Simulation summary

With r2SCAN+rVV10, we obtain for Ba3Sb4 [Fdd2] a band gap pressure coefficient of -48.0 meV/GPa, a calculated volume deformation potential of the band gap a_V of 1.48 eV, a calculated a_V (lowest direct gap) of 1.71 eV and a bulk modulus of elasticity of 30.8 GPa.